Computed values

Within optB88-vdW, an isolated sheet of ordered Zr0.5Ti0.5SSe in No. 6 (1 layer) (remark: doubtful) is found to have an electron affinity of 5.50 eV.

Within DFT (PBEsol), an isolated sheet of ordered In0.5Ga0.5Te0.5Se0.25S0.25 is found to have an electron affinity of 4.39 eV.

The (11-20) face of rhombohedral germanium telluride (8.4 Å film) was studied in DFT (PBE), where its electron affinity equals 4.07 eV. When GeTe (R3m) is measured, the electron affinity is 4.2 eV (2e+20 carriers per cm³, from Al-Al2O3-GeTe junction, tunnelling).

The (110) face of In2NP in No. 26 (6.6 Å film) was studied in r2SCAN+D4, where its electron affinity equals 4.21 eV.

Within HSE06@PBE, the (010) surface of SnSiO4 in Cmmm (6.5 Å film) is found to have an electron affinity of 5.69 eV.

Within rVV10, the (11-20) surface of MgZrN2 in R-3m (8.0 Å film) is found to have an electron affinity of 3.24 eV.

Within DFT (PBEsol), the (110) face of chalcopyrite copper indium sulfide in No. 122 (7.9 Å film) is found to have an electron affinity of 4.34 eV. Measurements on CuInS2 (chalcopyrite, I-42d) find an electron affinity of 4.04 eV.

Within PBE0@PBE, an isolated sheet of ordered GeTe0.5S0.5 is found to have an electron affinity of 2.78 eV.